Q: What does r2SCAN+rVV10 give for K2ZrF6 (potassium zirconium fluoride) (C2/c, No. 15)?
A: The lowest Γ-point optical vibrational wavenumber is 64 cm-1 and the highest phonon frequency at Γ with the non-analytical term correction is 571 cm-1.